{"compound": "monoclinic HfO2", "system": "Ir_i, in its lowest form at each charge", "method": "HSE06 hybrid DFT", "remark": "not checked against measurements", "(−/+) CTL above the VBM [eV]": 4.28, "pressure derivative of the (+1/-1) level position above the valence-band maximum [meV/GPa]": -3, "d[E_C − ε(+1/-1)]/dP [meV/GPa]": 3}
{"compound": "4H-SiC", "system": "C_i, net spin 0 μB at charge +2 and 1 μB at charge +1", "method": "DD-r²SCAN", "(+/2+) CTL above the VBM [eV]": 1.08, "(+/2+) CTL below the CBM [eV]": 2.43}